{"compound": "bimolecular gas-phase exchange Ga(CH3)3 + SiCl4 → Ga(CH3)2Cl + SiCl3CH3", "method": "ωB97X-D3(BJ)", "activation entropy at 298 K and 1 bar (from separated reactants, singlet path) [J/(mol K)]": -182.4, "zero-point contribution to the activation enthalpy (from separated reactants, singlet path) [kJ/mol]": 8.3}